First-principles data

Calculations on BiZnAlS4 in P4/nnc with r²SCAN+rVV10 yield a shear modulus of 27 GPa and a Young's modulus of 67 GPa.
With r²SCAN+U, we obtain for F4 Fe1 in C2/c a shear modulus of 16 GPa and a Young's modulus of 39 GPa.
With DFT-r2SCAN, we obtain for VSi2 in Ccce a shear modulus of 152 GPa and a Young's modulus of 360 GPa. Experiment gives VSi2 (P6222) a shear modulus of 142 GPa and a Young's modulus of 331 GPa.
With r²SCAN+U, we obtain for Ag1 Cu2 O12 Sr2 V3 in C2/c a shear modulus of 32 GPa and a Young's modulus of 84 GPa.
With DFT-r2SCAN, we obtain for AlMoO3 in P-31m a shear modulus of 72 GPa and a Young's modulus of 185 GPa.
With r²SCAN+U, we obtain for Cr1 Ga1 O6 Te1 in P42nm a shear modulus of 117 GPa and a Young's modulus of 297 GPa.
With r²SCAN+D4, we obtain for Cl2 Zr1 in P63/mmc a shear modulus of 21 GPa and a Young's modulus of 53 GPa.
With DFT-PBEsol, we obtain for Li5Ge4 in Amm2 a shear modulus of 22 GPa and a Young's modulus of 57 GPa.